Calculated properties

When the etch step (*N)3Si(OH) + H2O(g) → (*N)2Si(OH)2 + *NH (H2O breaking the Si-N back bond) on non-crystalline Si₃N₄ with surface concentrations [NH₂] = 4.3 nm⁻² and [NH] = 4.3 nm⁻² (Si center, neighbors before reaction O (1.65 Å), N (1.74 Å), N (1.75 Å) and N (1.77 Å), scission of the 1.77 Å bond, 1.16 nm² cell) is calculated with rev-vdW-DF2//r2SCAN+rVV10 (remark: r2SCAN+rVV10 missed its lab check on barriers; a lower path may exist; its edge-sharing tetrahedra may be unusually reactive; one patch of a glass that a learned potential made; one site of one small amorphous model; the surface is metastable, as it has a lower form), the activation barrier (from the adsorbed state) is 2.14 eV, the transition-state energy (relative to the separated reactants) is 1.55 eV and the reverse barrier is 0.91 eV. We ran a mean-field microkinetic model on rev-vdW-DF2 (worse than guessing on published processes) on thermal ALD of NiAl on Al/Ni-terminated NiAl(110) from Ni(dmap)2, then Al(C2H5)3 (doses: 10 Pa for 2 s then 100 Pa for 10 s, with 5 s purges, dmap: 1-dimethylamino-2-propoxide) (remark: this model missed its lab check; growth from the precursor alone may be false; the model has no sink for the precursor's carbon, so any that stays limits growth; no growth of NiAl, with solid C favoured; that may be false, as this functional puts deposition too far uphill) and found that its net Al growth per cycle (100 °C) is 0.00 atoms/nm² and its net Ni growth per cycle (100 °C) is 0.011 atoms/nm². We ran rev-vdW-DF2 on r2SCAN+rVV10 geometries on one Re atom on suspended monolayer 1H-MoS₂ where the two S atoms of one column are both exchanged for O (remark: not checked against measurements) and found that its barrier to pass through the sheet from its deepest site is 3.13 eV. We ran r2SCAN on HSE06 geometries on Y on La's site next to Y on La's site in hexagonal La2O3 [P-3m1] (charge -1, spin 1/2, about C1 symmetry, nucleus: O with 1 Y at 2.27 Å and 3 La at 2.33 to 2.46 Å, 4.62 Å from the atom with the most spin) (remark: the defect's images may have set the spin's place; in a test radical the isotropic part was over 25% off the all-electron value) and found that its isotropic ¹⁷O hyperfine coupling a is -4.04 MHz and its axial ¹⁷O hyperfine coupling b (A∥ = a + 2b) is -3.32 MHz. We ran harmonic transition-state theory on r2SCAN+rVV10//rev-vdW-DF2 on BH₂N(C(CH₃)(NCH₃))(CH₃)* → Me-amd* + BH₂* on the Ru(10-11) surface (Me-amd: N,N'-dimethylacetamidinate) (remark: the same calculation in rev-vdW-DF2 missed its lab check on barriers; a lower, chelated state may have been missed) and found that its log10 of the forward rate constant in s⁻¹ (200 °C) is 1.9, its log10 of the forward rate constant in s⁻¹ (300 °C) is 4.0 and its log10 of the forward rate constant in s⁻¹ (400 °C) is 5.4. We ran DFT (r2SCAN) on a pair made of nitrogen at the oxygen position and an oxygen vacancy (N_O–V_O) in tetragonal rutile SnO₂ (charge +1, Cs but nearly C2v symmetry, local vibrational mode: the only one) (remark: its lab check passed, but had no case like this) and found that its isotope shift of the harmonic wavenumber (¹⁵N in place of ¹⁴N at the defect's N) is -24.8 cm-1. When a surface Zn atom (bonded to O and 2 F, and to N of the adsorbate; 0.1 Å below the adsorbate-free surface's top heavy atom) beside intact adsorbed SiMe3(NMe2) on fluorinated ZnO(10-10) (wurtzite) with F at 11.9 per nm² (at a coverage of 0.75/nm²) is calculated with r2SCAN on r2SCAN+rVV10 geometries (remark: the surface is metastable, as it has a lower form; a bond of the surface opens), the Bader charge of Zn (ground state) is 1.35 e and the Bader charge of Zn (with the core hole, counting its charge) is 1.93 e. When a manganese atom occupying an yttrium lattice site in Al3YN4 [Cm] (chemically ordered alloy, growth conditions giving the lowest formation energy, Δμ(Mn) = -0.43 eV, Δμ(Y) = -2.89 eV with respect to elemental Mn and Y) is calculated with r2SCAN with HSE06 band edges (remark: the host itself is unstable; the chemical potentials are unsure; not checked against measurements), the formation energy with Fermi level at valence band top (charge +2) is -3.91 eV, the formation energy with Fermi level at valence band top (charge +1) is -2.83 eV, the formation energy with Fermi level at valence band top (charge 0) is -1.06 eV, the formation energy with Fermi level at valence band top (charge -1) is 1.36 eV, the formation energy with Fermi level at valence band top (charge -2) is 5.93 eV and the formation energy with Fermi level in mid gap is -1.06 eV. We ran DD-r2SCAN on Fe on Ga's site next to Ge on Ga's site in wurtzite GaN [P63mc] (net spin 5 μB at charge +1 and 4 μB at charge 0) (remark: such values missed their lab check) and found that its emission width at 0 K (electron capture at charge +1) is 0.46 eV and its emission width at 0 K (hole capture at charge 0) is 0.47 eV. We ran hybrid DFT (HSE06) on a Si dangling bond (backed by three C) near the interface of SiO2 on the polar faces of 4H-SiC (model 3) (0.6 Å into the 4H-SiC from interface 1, the Si face, (0001), of 4H-SiC against SiO2, total charge -1, reaction: Si-H + H in a bond of the channel → bare Si + H2) (remark: one path at one site in one model; the bonds that change differ from those named; this method missed its lab check) and found that its energy of the initial state relative to the neutral dangling bond alone, H2 in the gas and an electron at the conduction edge of 4H-SiC is -0.98 eV, its energy of the transition state relative to the neutral dangling bond alone, H2 in the gas and an electron at the conduction edge of 4H-SiC is 0.62 eV and its energy of the final state relative to the neutral dangling bond alone, H2 in the gas and an electron at the conduction edge of 4H-SiC is -0.31 eV. We ran DFT (LDA) on (Zn, Zr) co-doped layered hexagonal AlN with 8.33% Zn and 8.33% Zr on the cation sites, layers held flat (epitaxially strained to the (0001) plane of the wurtzite phase at -3% biaxial strain, single Al₄₀Zn₄Zr₄N₄₈ SQS) (remark: not checked against measurements) and found that its lattice constant a is 3.052 Å and its lattice constant c is 4.708 Å. When a pair made of carbon at the nitrogen position and a boron vacancy (C_N–V_B) in c-BN (charge -1, spin 1/2, about Cs symmetry, nucleus: N with 4 B at 1.56 to 1.59 Å, 2.48 Å from the atom with the most spin, mean of 2 alike) is calculated with DD-PBE0 on HSE06 geometries, the isotropic ¹⁴N hyperfine coupling a is 5.48 MHz, the axial ¹⁴N hyperfine coupling b (A∥ = a + 2b) is 1.95 MHz, the quadrupole coupling eQVzz/h of ¹⁴N is 0.05 MHz and the net spin on the atom (in its Voronoi cell) is 0.030 electrons. We ran r2SCAN+rVV10 on a free-standing (011) slab of monoclinic (P21/c) Hf₀.₅Zr₀.₅O₂ with 8 cation layers (layered Hf/Zr ordering, 1 adsorbed HCl per face, 38 Å² surface cell) (remark: not checked against measurements; sensitive to the arrangement of H) and found that its mean bond length in cation layer 7 (counted from the face with the higher vacuum level) is 2.131 Å and its mean bond length in cation layer 8 (counted from the face with the higher vacuum level) is 2.137 Å. We ran r2SCAN+rVV10 on the reaction Si2Cl6(g) + H* → SiCl3* + SiHCl3(g) (exchange with a surface group; the two bonds swap partners) at a surface Ge atom on H-covered Ge(110) (1.36 nm² cell) and found that its zero-point correction to the activation barrier (from the adsorbed state) is 0.01 eV, its zero-point correction to the transition-state energy (relative to the separated reactants) is 0.02 eV, its zero-point correction to the adsorption energy before reaction is 0.01 eV and its zero-point correction to the reaction energy (from the separated reactants to the separated products) is 0.03 eV. When dissociation of adsorbed Si₃H₈ into adsorbed SiH₃SiH₂ and SiH₃ on the Si-terminated (112) surface of tetragonal MoSi₂ carrying 4.0 N(CH₃)₂ per nm² (surface cell area 1.24 nm²) is calculated with rev-vdW-DF2 (remark: not checked against measurements; an adsorbed state may be short-lived), the reaction energy (each species adsorbed separately) is -0.31 eV. We ran LC-ωPBE-D3(BJ)/SMD//B3LYP-D4 with no outer waters on the reaction of [Cd(C₂H₃O₂)(H₂O)₆]⁺ with C₂H₃O₂⁻ in water yielding dissolved [Cd(C₂H₃O₂)₂(H₂O)₃] plus 3 H₂O (ligand, in any protonation state: acetate) (remark: the same calculation in ωB97M-V/SMD missed its lab check; the method's mean absolute error on like measurements is 10.4 log units) and found that its log10 of the binding constant at 25 °C is 10.5. We ran r2SCAN ΔSCF on r2SCAN+rVV10 geometries on a surface O atom (bonded to H and 2 Hf, and to Al of the adsorbate; 0.1 Å above the adsorbate-free surface's top heavy atom) beside the adsorbed product of the step O-H* + AlCl3 → O-AlCl2* + HCl on hydroxylated (001) surface of monoclinic HfO₂ with 7.6 bridging OH groups per nm² (at a coverage of 0.95/nm²) (remark: its lab check passed, but had no case like this; the product may have lower forms) and found that its core-level O 1s binding energy (from the vacuum level of the adsorbate-free surface, calibrated to one measured line) is 537.42 eV, its core-level O 1s binding-energy shift (relative to the substrate's own line) is 2.12 eV, its initial-state part of the O 1s shift (relative to the substrate's own line) is 0.92 eV and its final-state (screening) part of the O 1s shift (relative to the substrate's own line) is 1.20 eV. When t-phase ZrO₂ (space group P42/nmc) with 6.25 cation% Ca and 12.5 cation% Nb (fully relaxed Zr₂₆Nb₄Ca₂O₆₄ supercell, one special quasi-random structure) is calculated with r2SCAN+rVV10 (remark: the cell is held, and may deform if free), the mean Born effective charge of Nb is 6.31 e, the mean Born effective charge of Zr is 5.47 e, the mean Born effective charge of Ca is 2.55 e and the mean Born effective charge of O is -2.70 e. When a Ga atom (bonded to 4 O; 2.88 Å from the defect) at interstitial H (charge -1; as H on metal; nearest metals Ga at 1.6 Å, Zn at 2.1 Å, Ga at 2.3 Å, Ga at 2.9 Å and Ga at 3.1 Å) in amorphous GaZnO_x (Ga/Zn = 2/1) is calculated with DFT (r2SCAN) (remark: such values missed their lab check; a learned potential made the glass; usually not the lowest form at this charge; includes a lasting rearrangement of the glass), the quadrupole coupling C_Q of ⁷¹Ga is 17.9 MHz and the field-gradient asymmetry η is 0.66. We ran harmonic transition-state theory on optB88-vdW//rev-vdW-DF2 on the surface reaction BH₃_ads → BH₂_ads + H_ads on Ir(111) with 7.8 × 10¹⁴ cm⁻² of preadsorbed Cl (surface cell area 1.03 nm²) (remark: the same calculation in rev-vdW-DF2 missed its lab check on clean surfaces' barriers; the layer rearranges into a higher form than its reference, and a lower one may exist; the search may have missed a lower arrangement of the layer; the saddle is mainly another motion than the bond's breaking; further bonds break past the saddle) and found that its log10 of the forward rate constant in s⁻¹ (200 °C) is 11.5, its log10 of the forward rate constant in s⁻¹ (300 °C) is 11.9 and its log10 of the forward rate constant in s⁻¹ (400 °C) is 12.1. When Ge (Fd-3m) with Se on 1.56% of the Ge sites (6.8×10²⁰ cm⁻³) (periodic array of neutral dopants, at the undoped r2SCAN lattice, no spin-orbit coupling, conduction band edge taken at L) is calculated with HSE06 on r2SCAN geometries (remark: not checked against measurements; its carriers are neither clearly free nor bound; the conduction band edge is ill-defined), the shift on doping of the lowest level into which the conduction band edge splits is -0.801 eV, the spectral weight of the lowest level into which the conduction band edge splits is 13 %, the shift on doping of the second-lowest level into which the conduction band edge splits is -0.048 eV and the spectral weight of the second-lowest level into which the conduction band edge splits is 74 %. When an O atom (bonded to 3 In and 1 Zn at 1.97 to 2.22 Å) in amorphous InZnO_x (In/Zn = 1/1) (pristine structure from quench run 7) is calculated with DFT (r2SCAN) (remark: such values missed their lab check; a learned potential made the glass), the quadrupole coupling C_Q of ¹⁷O is -2.53 MHz and the field-gradient asymmetry η is 0.20. We ran HSE06 ΔSCF on r2SCAN+rVV10 geometries on a C atom (bonded to 2 H, C and Al; one of 2 alike) of intact adsorbed AlEt3 on clean (110) surface of GaAs (at a coverage of 0.74/nm²) (remark: not checked against measurements; partly dissociated, with a bond stretched by over 18%) and found that its core-level C 1s binding-energy shift (relative to C bonded to 2 H, C and Al in gaseous AlEt3) is -0.85 eV. When zinc atoms randomly occupying aluminum lattice sites in Al₃Sc intermetallic [Pm-3m] (Al-site fraction 16%, overall site fraction 12.0/100) is calculated with LDA on PBEsol geometries, the density of states at the Fermi level is 0.34 states/(eV atom).